Calculated properties

the reaction SiBrN(CH3)2* → SiN(CH3)2* + Br* on Si-terminated HfSi(210) (axes b < c < a) by harmonic transition-state theory on rev-vdW-DF2 (remark: this method missed its lab check on barriers) -> log10 of the forward rate constant in s⁻¹ (200 °C) 12.2, log10 of the forward rate constant in s⁻¹ (300 °C) 12.3, log10 of the forward rate constant in s⁻¹ (400 °C) 12.4, log10 of the backward rate constant in s⁻¹ (300 °C, per site at unit coverages) 9.9
monoclinic HfO2, substitutional Er on the Hf site (Er_Hf), charge state -1 by DFT (PBEsol) -> on-site force constant of Er (softest direction) 18.2 eV/Å², on-site force constant of Er (intermediate direction) 20.3 eV/Å², on-site force constant of Er (stiffest direction) 21.2 eV/Å²
(101)-oriented α-cristobalite SiO2 with a single-silanol surface concentration of 4.9 × 10¹⁴ cm⁻², As atom (in a molecule with no bond to the surface; bonded to 3 C) of intact adsorbed AsEt3, areal coverage of 0.61 per square nanometer by PBEsol ΔSCF on r2SCAN+rVV10 geometries (remark: not checked against measurements) -> core-level As 3d5/2 binding-energy shift (relative to As bonded to 3 C in gaseous AsEt3) 0.02 eV
zinc-blende InP (F-43m), Ag on In's site, in its lowest form at each charge by DD-r2SCAN -> relaxation volume (charge -1, Fermi level at the valence band top) -5.3 Å³, relaxation volume (charge -1, Fermi level at the conduction band bottom) -19.3 Å³, slope of the formation energy with tensile biaxial strain in the (001) plane (charge -1, Fermi level at the valence band top) 21 meV/%, slope of the formation energy with tensile strain under uniaxial stress along [110] (charge -1, Fermi level at the valence band top, minimum over orientations) -10 meV/%, slope of the formation energy with tensile strain under uniaxial stress along [110] (charge -1, Fermi level at the valence band top, maximum over orientations) 32 meV/%